Simulation summary

compound  symmetry  case  functional  density of states within about 0.4 eV of the Fermi level [states/eV per atom]
Zr2CN  P4/mmm  Sc_{Zr} center (next to 2 C and 4 N), site fraction 1/16  revPBE  0.219